First-principles data

Formula, System, Theory, Remark, Result
clean Pt(111) surface, "reaction C6H15O3Si* + H2O → Si(nPr)(OMe)3 + OH* at a full inhibitor layer of trimethoxy(propyl)silane (bound by Si(nPr)(OMe)3 → SiC6H15O3* + ½ H2; 1.8 per nm²), in-plane cell area 1.67 nm², pressure of the gas 10 Pa", transition-state theory on rev-vdW-DF2//r²SCAN+rVV10, r2SCAN+rVV10 missed its lab check on layers' densities and losses, "kB T² d ln k/dT for the reaction from the adsorbed state at 250 °C 1.44 eV; log10 of the rate constant from the adsorbed state in s⁻¹ at 250 °C -1.7; log kb (base 10, backward reaction, s⁻¹) at 250 °C 4.9; Ea for desorption of the gaseous product (Arrhenius, 250 °C) 1.02 eV; log10 of the desorption rate constant of the gaseous product in s⁻¹ at 250 °C 9.2; decadic logarithm of the reaction probability per incident molecule at 250 °C -13.9"
a-HfO2 (6.7 OH/nm²), "reaction GaCl3 → GaCl2* + Cl* at a full inhibitor layer of (dimethylamino)trimethylsilane (bound by SiMe3(NMe2) + H* → SiC3H9* + C2H7N; 2.5 per nm²), in-plane cell area 1.19 nm², pressure of the gas 10 Pa", transition-state theory on rev-vdW-DF2//r²SCAN+rVV10, not checked against measurements; one patch of a glass that a learned potential made; with estimated vibrations, log10 of the rate constant from the adsorbed state in s⁻¹ at 250 °C 0.1
clean Ru(0001) surface, "reaction HfCl4 → HfCl3* + Cl* at a full inhibitor layer of (dimethylamino)dimethyl(octyl)silane (bound by SiMe2(nOct)(NMe2) → SiC12H28N* + ½ H2; 1.9 per nm²), less one molecule per cell,, in-plane cell area 1.57 nm²", rev-vdW-DF2//r²SCAN+rVV10, "not checked against measurements; the inhibitors move aside, over an unknown barrier; the reference layer relaxed to a lower form; the top may be a constrained point on the way into the layer", "ΔETS (vs. separated reactants) -0.57 eV; ΔETS = ETS(with inhibitor) − ETS(without inhibitor), best site on each surface 1.75 eV"
clean W(110) surface, "reaction Mo(cht)(CO)3 → C10H7MoO3* + H* (by C-H scission; Mo(cht)(CO)3 = tricarbonyl(cycloheptatriene)molybdenum) at a full inhibitor layer of butanal (bound by butanal → C4H7O* + ½ H2; 4.0 per nm²), less one molecule per cell,, in-plane cell area 1.48 nm²", r²SCAN+rVV10, "not checked against measurements; the inhibitors move aside, over an unknown barrier", "ΔETS (vs. separated reactants) -0.07 eV; surface reaction barrier starting from the adsorbed state 3.13 eV; ΔETS = ETS(with inhibitor) − ETS(without inhibitor), best site on each surface 6.05 eV"
clean Cu(111) surface, "reaction Ru(tmm)(CO)3 → Ru(tmm)(CO)2* + CO* (Ru(tmm)(CO)3 = tricarbonyl(trimethylenemethane)ruthenium) at a full inhibitor layer of butyl(dimethylamino)dimethylsilane (bound by SiMe2(nBu)(NMe2) → SiC8H20N* + ½ H2; 1.3 per nm²), less one molecule per cell,, in-plane cell area 1.48 nm², pressure of the gas 10 Pa", transition-state theory on r²SCAN+rVV10, "not checked against measurements; the product can fall back, so it assumes a further step that takes 1 s; with estimated vibrations", "common logarithm of the net per-site reaction rate in s⁻¹ at 150 °C, competition from other reactions ignored 4.1; common logarithm of the net per-site reaction rate in s⁻¹ at 250 °C, competition from other reactions ignored 1.9; common logarithm of the net per-site reaction rate in s⁻¹ at 350 °C, competition from other reactions ignored -0.5"
"NiSi(010) without adsorbates, in the Pnma convention that takes b as the shortest axis", "reaction MoCl5 → MoCl4* + Cl* at a full inhibitor layer of (dimethylamino)trimethylsilane (bound by SiMe3(NMe2) → SiC5H14N* + ½ H2; 0.9 per nm²), in-plane cell area 1.13 nm², pressure of the gas 10 Pa", transition-state theory on r²SCAN+rVV10, not checked against measurements; an unconfirmed saddle; the slab has a lower form; with estimated vibrations, "kB T² d ln k/dT for the reaction from the adsorbed state at 400 °C 0.56 eV; log10 of the forward prefactor in s⁻¹ at 400 °C, with the adsorbed state as the initial state 13.2; log10 of the rate constant from the adsorbed state in s⁻¹ at 400 °C 9.0; log10(r_fwd / s⁻¹) per site at 400 °C, reverse reaction neglected 4.1"
a-SiO2 (4.1 OH/nm²), "bis(cyclopentadienyl)dihydridomolybdenum adsorbed on a full inhibitor layer of acetic acid (bound by AcOH + OH* → C2H3O2* + H2O; 3.4 per nm²), less one molecule per cell,, in-plane cell area 1.45 nm²", rev-vdW-DF2//r²SCAN+rVV10, not checked against measurements; one patch of a glass that a learned potential made; the slab has a lower form, energy change on adsorption of the intact molecule (negative if bound) -0.59 eV
"AlN(0001), with NH2 on three in four of the top Al atoms and NH3 on the rest, carrying the product of N-H* + Ru(dmpd)2 → N-Ru(dmpd)* + Hdmpd", "H2 adsorbed, in-plane cell area 1.00 nm²", transition-state theory on rev-vdW-DF2//r²SCAN+rVV10, not checked against measurements; the polar slab has an unscreened field; the precursor's own reaction is doubtful; the reference surface relaxed to a lower form, log10 of the first-order rate constant for molecular desorption in s⁻¹ at 150 °C 11.9; log10 of the first-order rate constant for molecular desorption in s⁻¹ at 250 °C 11.9; log10 of the first-order rate constant for molecular desorption in s⁻¹ at 350 °C 11.8; log10 of the first-order rate constant for molecular desorption in s⁻¹ at 450 °C 11.8
bare C54-TiSi2(001), "tetrakis(dimethylamido)hafnium adsorbed on a full inhibitor layer of ethanol (bound by EtOH → C2H5O* + H*; 5.1 per nm²), 1.57 nm² cell", r²SCAN+rVV10, the slab has a lower form, d_min(Hf_molecule–H_inhibitor) 3.30 Å; h(Hf) of the precursor above the uppermost heavy atom of the unperturbed layer 3.8 Å; sum of the Bader net atomic charges over the adsorbed molecule 0.01 e
bare NiAl(110), "reaction HfCp(NMe2)3 → Hf(C5H5)(NMe2)2* + NMe2* (HfCp(NMe2)3 = (cyclopentadienyl)tris(dimethylamido)hafnium), 0.92 nm² cell, gas at 10 Pa", transition-state theory on r²SCAN+rVV10, "this method missed its lab check on sticking probabilities; crowded by its periodic images; the product can fall back, so it assumes a further step that takes 1 s; the saddle may be that of another motion", "common logarithm of the net per-site reaction rate in s⁻¹ at 150 °C, competition from other reactions ignored -6.0; common logarithm of the net per-site reaction rate in s⁻¹ at 250 °C, competition from other reactions ignored -8.5; common logarithm of the net per-site reaction rate in s⁻¹ at 350 °C, competition from other reactions ignored -10.1; common logarithm of the net per-site reaction rate in s⁻¹ at 450 °C, competition from other reactions ignored -11.3"
amorphous WO3 with 4.1 OH per nm² (a model of tungsten's native oxide), "reaction Ru(chd)(CO)3 → Ru(chd)(CO)2* + CO (Ru(chd)(CO)3 = tricarbonyl(1,3-cyclohexadiene)ruthenium), 1.46 nm² cell, gas at 10 Pa", transition-state theory on r²SCAN+rVV10, not checked against measurements; one patch of a glass that a learned potential made, "Ea for desorption of the gaseous product (Arrhenius, 250 °C) 0.17 eV; log10 of the prefactor of desorption of the gaseous product in s⁻¹ at 250 °C 13.8; log10 of the desorption rate constant of the gaseous product in s⁻¹ at 250 °C 12.1"
wurtzite-type CoO(0001) surface with a bridging OH coverage of 5.7 nm⁻² (model of the native oxide of Co), "reaction HfCl4 → HfCl3* + Cl* at a full inhibitor layer of 3-hexyne (bound by hexyne + H* → C6H11*; 2.8 per nm²), less one molecule per cell,, in-plane cell area 1.40 nm², pressure of the gas 10 Pa", transition-state theory on optB88-vdW//r²SCAN+rVV10, not checked against measurements; this method nearly closes the oxide's gap; with estimated vibrations, log10 of the rate constant from the adsorbed state in s⁻¹ at 250 °C 10.7
amorphous Ta2O5 with 4.7 OH per nm², "reaction MoCp2H2 → MoH(C5H5)2* + H* (MoCp2H2 = bis(cyclopentadienyl)dihydridomolybdenum), 1.27 nm² cell, gas at 10 Pa", transition-state theory on r²SCAN+rVV10, this method missed its lab check on sticking probabilities; one patch of a glass that a learned potential made; the slab has a lower form; with estimated vibrations, "log10 of the forward prefactor in s⁻¹ at 250 °C, with the adsorbed state as the initial state 12.9; log10 of the rate constant from the adsorbed state in s⁻¹ at 250 °C -3.5"
"Ge(100)-(2×1), with one H on each dimer atom", "MoCl5 adsorbed, 1.28 nm² cell", r²SCAN+rVV10, an electron probably moves on adsorption, "adsorption-induced change in cell dipole moment, positive with the positive end outward -0.79 e Å; vibrational zero-point term in the adsorption energy 0.01 eV; harmonic entropy change of adsorption, ΔS_ads(250 °C, 1 bar) -172 J/(mol K)"
bare TiN(100) surface, "reaction Ru(cymene)(chd) → Ru(cymene)* + chd* (Ru(cymene)(chd) = (1,3-cyclohexadiene)(p-cymene)ruthenium) at a full inhibitor layer of bis(dimethylamino)dimethylsilane (bound by SiMe2(NMe2)2 → SiC4H12N* + C2H6N*; 1.1 per nm²), in-plane cell area 1.78 nm², pressure of the gas 10 Pa", transition-state theory on rev-vdW-DF2//r²SCAN+rVV10, not checked against measurements; an unconfirmed saddle; other bonds change too; with estimated vibrations, "kB T² d ln k/dT for the reaction from the adsorbed state at 250 °C 2.33 eV; log10 of the rate constant from the adsorbed state in s⁻¹ at 250 °C -9.8; log10(r_fwd / s⁻¹) per site at 250 °C, reverse reaction neglected -19.0"
amorphous Al2O3 slab terminated by 7.2 F per nm², "bis(ethylbenzene)molybdenum adsorbed, in-plane cell area 2.22 nm², pressure of the gas 10 Pa", transition-state theory on HSE06-D3(BJ)//r²SCAN+rVV10, not checked against measurements; a structure isn't fully relaxed; one patch of a glass that a learned potential made; the slab has a lower form, "log10 of the fractional coverage of physisorbed or chemisorbed intact molecules in equilibrium with the gas at 250 °C, not counting reactions -1.9"
"Si(100)-(2×1), with one H on each dimer atom, carrying the product of Mo(PhEt)2 → Mo(PhEt)* + PhEt (with further changes of bonds)", "reaction MoH2(PhEt)* + H2 → MoH3(PhEt·H)*, in-plane cell area 1.18 nm², pressure of the gas 10 Pa", transition-state theory on rev-vdW-DF2//r²SCAN+rVV10, "not checked against measurements; a lower path may exist; the precursor's own reaction is doubtful; the product can fall back, so it assumes a further step that takes 1 s", "common logarithm of the net per-site reaction rate in s⁻¹ at 150 °C, competition from other reactions ignored -17.4; common logarithm of the net per-site reaction rate in s⁻¹ at 250 °C, competition from other reactions ignored -16.1; common logarithm of the net per-site reaction rate in s⁻¹ at 350 °C, competition from other reactions ignored -15.3; common logarithm of the net per-site reaction rate in s⁻¹ at 450 °C, competition from other reactions ignored -14.6"
bare Mo(110), "Mo(CO)6 adsorbed on a full inhibitor layer of iodoethane (bound by EtI → C2H5* + I*; 2.6 per nm²), 1.54 nm² cell", transition-state theory on r²SCAN+rVV10, "not checked against measurements; it binds more strongly between the inhibitors; the inhibitors move aside, over an unknown barrier; with estimated vibrations", log10 of the first-order rate constant for molecular desorption in s⁻¹ at 150 °C 12.6
"NH2/NH-terminated amorphous Si3N4 (4.3 NH2/nm², 4.3 NH/nm²)", "reaction N-H* + Ir(MeCp)(chd) → N-Ir(chd)* + MeCpH (Ir(MeCp)(chd) = (1,3-cyclohexadiene)(methylcyclopentadienyl)iridium), in-plane cell area 1.16 nm²", r²SCAN+rVV10, one patch of a glass that a learned potential made; the slab has a lower form, ZPE contribution to the energy of the transition state measured from the separated reactants -0.08 eV
OH-terminated hexagonal La2O3(0001) at a coverage of 10.0 OH nm⁻², "tricarbonyl(trimethylenemethane)ruthenium adsorbed on a full inhibitor layer of butanethiol (bound by BuSH + OH* → C4H9S* + H2O; 5.8 per nm²), less one molecule per cell,, in-plane cell area 1.20 nm², pressure of the gas 10 Pa", transition-state theory on ωB97M-V//r²SCAN+rVV10, "not checked against measurements; the slab has a lower form; the surface has many forms, and lower ones may exist; with estimated vibrations", "log10 of the fractional coverage of physisorbed or chemisorbed intact molecules in equilibrium with the gas at 250 °C, not counting reactions -7.8"
"disordered RuO2 layer on Ru(0001), with 3.8 OH per nm² (a model of ruthenium's native oxide)", "reaction AlMe3 → C3H8Al* + H* (by C-H scission; AlMe3 = trimethylaluminium), 1.57 nm² cell", rev-vdW-DF2//r²SCAN+rVV10, r2SCAN+rVV10 missed its lab check on barriers; a structure isn't fully relaxed; its electronic state is in doubt; one patch of a glass that a learned potential made; other bonds change too; the reference surface relaxed to a lower form, ΔETS (vs. separated reactants) -0.89 eV; largest step barrier relative to a minimum on the path 1.68 eV
clean Ta(110) surface, "reaction Ru(tmm)(CO)3 → C7H5O3Ru* + H* (by C-H scission; Ru(tmm)(CO)3 = tricarbonyl(trimethylenemethane)ruthenium), in-plane cell area 1.23 nm²", RPBE//r²SCAN+rVV10, not checked against measurements, "reaction energy with the products still adsorbed, referenced to the separated reactants -5.08 eV"
"O-MoF5*-bearing amorphous MoO3 surface (4.1 OH per nm², representing native MoOx) formed by O-H* + MoF6 → O-MoF5* + HF", "H2 adsorbed, in-plane cell area 1.46 nm²", r²SCAN+rVV10, one patch of a glass that a learned potential made; the precursor's own reaction is doubtful, minimum interatomic distance between H of the adsorbed molecule and O of the substrate surface 2.85 Å; sum of the Bader net atomic charges over the adsorbed molecule 0.01 e
bare Cu(111) versus β-Si3N4(0001) with 6.0 Cl and 6.0 NH per nm², "initial uptake of HfCl4 with no inhibitor, precursor supplied at 10 Pa", transition-state theory on r²SCAN+rVV10 (no better than guessing on published processes), "this method missed its lab check on sticking probabilities; first steps on ideal surfaces, not a film's selectivity; the limits are for a further step that takes 1 s or no time; this approach missed its lab check on selectivity; uptake on chlorinated Si3N4 may be too low", lower limit of log10 of the uptake rate on Cu(111) over that on chlorinated Si3N4 (150 °C) 41.4; lower limit of log10 of the uptake rate on Cu(111) over that on chlorinated Si3N4 (250 °C) 31.2; lower limit of log10 of the uptake rate on Cu(111) over that on chlorinated Si3N4 (350 °C) 24.3; upper limit of log10 of the uptake rate on Cu(111) over that on chlorinated Si3N4 (150 °C) 44.4; upper limit of log10 of the uptake rate on Cu(111) over that on chlorinated Si3N4 (250 °C) 36.7; upper limit of log10 of the uptake rate on Cu(111) over that on chlorinated Si3N4 (350 °C) 31.5
amorphous TiO2 at a coverage of 4.1 OH/nm² after conversion of one O-H* site to O-Mo(NᵗBu)₂(NMe₂)* by Mo(NᵗBu)₂(NMe₂)₂ with release of HNMe₂, "reaction Mo(NtBu)2(NMe2)* + H2 → MoH(NtBu)2* + HNMe2 (with further changes of bonds), in-plane cell area 1.46 nm²", r²SCAN+rVV10, one patch of a glass that a learned potential made; other bonds change too; the precursor's own reaction is doubtful, "H–N separation at the saddle point for the bond that forms 1.52 Å; Mo–H separation at the saddle point for the bond that forms 1.88 Å; H-H separation in the transition state, bond broken in the reaction 0.92 Å; Mo–N separation at the saddle point for the bond that breaks 2.43 Å; lower bound for the imaginary normal-mode frequency of the first-order saddle point 787 cm^-1; ZPE contribution to the energy of the transition state measured from the separated reactants 0.15 eV"
"Cu2O(100) with 5.6 bridging OH per nm² (a model of copper's native oxide), carrying the product of O-H* + Mo(NMe2)4 → O-Mo(NMe2)3* + HNMe2", "H2 adsorbed, 1.43 nm² cell", r²SCAN+rVV10, not checked against measurements, energy change on adsorption of the intact molecule (negative if bound) -0.04 eV